Calculated properties

We ran r2SCAN+rVV10 on dicobalt hexacarbonyl tert-butylacetylene adsorbed on α-cristobalite SiO2(101) with 4.9 Si-CH3 per nm² (coverage 0.61 per nm², intact) and found that its shortest nonbonded O···H distance between adsorbate O and surface H is 2.58 Å.